DFT results

DFT-PBEsol run on Ga2CS (I-42d) finished: min. optical phonon freq. at Γ (imag. as negative) = 112.0 cm⁻¹, one-third of the trace of the high-frequency dielectric tensor = 7.959, orientationally averaged refractive index in the long-wavelength limit = 2.821
PET-OMat-S (machine-learned potential) run on Hg3MnS2Te2 (R-3m) finished: min. optical phonon freq. at Γ (imag. as negative) = -46.64 cm⁻¹
DFT-r2SCAN run on Ag3ZnCu2Lu6 (I4mm) finished: min. optical phonon freq. at Γ (imag. as negative) = 50.70 cm⁻¹
PET-OMAD-S (machine-learned potential) run on Pd8Pt (I4/mmm) finished: min. optical phonon freq. at Γ (imag. as negative) = 116.2 cm⁻¹
DFT-PBEsol run on Ni4Y3As4 (Immm) finished: min. optical phonon freq. at Γ (imag. as negative) = 58.28 cm⁻¹
MACE-MPA-0 (machine-learned potential) run on Ga6O (R-3m) finished: min. optical phonon freq. at Γ (imag. as negative) = 63.56 cm⁻¹
SevenNet-l3i5 (machine-learned potential) run on SrAuAg (C2/m) finished: min. optical phonon freq. at Γ (imag. as negative) = 42.60 cm⁻¹
DFT-PBEsol run on NbS2 (I41/a) finished: min. optical phonon freq. at Γ (imag. as negative) = 48.33 cm⁻¹
DFT-PBEsol run on AuRuBa4 (C2/m) finished: min. optical phonon freq. at Γ (imag. as negative) = -56.83 cm⁻¹
PET-OMat-S (machine-learned potential) run on Co2Lu2O3Se2 (I4/mmm) (remark: not the ground state) finished: min. optical phonon freq. at Γ (imag. as negative) = 16.88 cm⁻¹
DFT-PBEsol run on Ta3Ba4LiO12 (Im-3m) finished: min. optical phonon freq. at Γ (imag. as negative) = -50.81 cm⁻¹, one-third of the trace of the high-frequency dielectric tensor = 4.967, E_onset (α = 10 μm⁻¹) = 3.303 eV, power reflection coefficient at 589 nm = 17.59 %, refractive index at 589 nm = 2.445, imaginary refractive index (589 nm) = 0.000
DFT-PBEsol run on InRu5Hf4 (P4/mmm) finished: min. optical phonon freq. at Γ (imag. as negative) = 51.37 cm⁻¹
PET-OMAD-S (machine-learned potential) run on Hg4MgSeTe4 (Imm2) finished: min. optical phonon freq. at Γ (imag. as negative) = 12.50 cm⁻¹
DFT-PBEsol run on ZnPbSe2 (Pmc21) finished: min. optical phonon freq. at Γ (imag. as negative) = 21.18 cm⁻¹, E_onset (α = 10 μm⁻¹) = 2.163 eV, power reflection coefficient at 589 nm = 34.97 %, refractive index at 589 nm = 3.853, imaginary refractive index (589 nm) = 0.382, refractive index at 193 nm = 1.482
optB88-vdW run on AgPd2Mg (F-43m) finished: min. optical phonon freq. at Γ (imag. as negative) = 115.7 cm⁻¹
EAM (force field) run on PtCu5 (P2/m) finished: min. optical phonon freq. at Γ (imag. as negative) = 76.00 cm⁻¹
MACE-MPA-0 (machine-learned potential) run on La2ZnC2 (I4/mmm) finished: min. optical phonon freq. at Γ (imag. as negative) = 93.84 cm⁻¹
MACE-MPA-0 (machine-learned potential) run on Pt2GeSi (Pmc21) finished: min. optical phonon freq. at Γ (imag. as negative) = 16.70 cm⁻¹
DFT-r2SCAN run on B2NP, sheet finished: min. optical phonon freq. at Γ (imag. as negative) = 210.8 cm⁻¹
DFT-PBEsol run on MnCoTiSi2 (I-4m2) finished: min. optical phonon freq. at Γ (imag. as negative) = 151.7 cm⁻¹
DFT-r2SCAN run on BiTi2Hf2Sb (I4mm) finished: min. optical phonon freq. at Γ (imag. as negative) = 56.76 cm⁻¹
MACE-MPA-0 (machine-learned potential) run on Zn2Ag4Si2SeSTe6 (P1) finished: min. optical phonon freq. at Γ (imag. as negative) = 25.37 cm⁻¹
DFT-PBEsol run on Pd2PTe3 (P-3m1) finished: min. optical phonon freq. at Γ (imag. as negative) = 69.74 cm⁻¹
MACE-MPA-0 (machine-learned potential) run on Ti2NiAl3 (R-3m) finished: min. optical phonon freq. at Γ (imag. as negative) = 80.92 cm⁻¹
MACE-MPA-0 (machine-learned potential) run on Mo4Ta2Nb3 (P-3m1) finished: min. optical phonon freq. at Γ (imag. as negative) = 107.3 cm⁻¹
PET-MAD-S 1.6 (machine-learned potential) run on HgLiNaTe2 (I-4m2) finished: min. optical phonon freq. at Γ (imag. as negative) = 34.72 cm⁻¹
PET-OMat-S (machine-learned potential) run on CoV3Ge2 (P3m1) finished: min. optical phonon freq. at Γ (imag. as negative) = 62.77 cm⁻¹
r²SCAN+D3(BJ) run on C3H6N8O (P21/c), at 2 GPa finished: min. optical phonon freq. at Γ (imag. as negative) = 60.55 cm⁻¹
rVV10 run on C12H20CoN2O12 (C2/m), P = 1.5 GPa finished: min. optical phonon freq. at Γ (imag. as negative) = -199.4 cm⁻¹
MACE-MPA-0 (machine-learned potential) run on Pd4NbTi (C2/m) finished: min. optical phonon freq. at Γ (imag. as negative) = 76.24 cm⁻¹
PET-MAD-S 1.6 (machine-learned potential) run on AgSrBaP (F-43m) finished: min. optical phonon freq. at Γ (imag. as negative) = 81.88 cm⁻¹
PET-MAD-S 1.6 (machine-learned potential) run on SnPbS3 (Cmcm) finished: min. optical phonon freq. at Γ (imag. as negative) = 35.93 cm⁻¹